wurtzite AlN with Yb on 16.7% of the cation sites, stress-free, one quasi-random Al40Yb8N48 cell, single domain / DFT (LDA) (remark: not checked against measurements) / second-order elastic constant C11: 324 GPa / second-order elastic constant C12: 146 GPa / second-order elastic constant C13: 128 GPa / second-order elastic constant C33: 276 GPa / second-order elastic constant C44: 97 GPa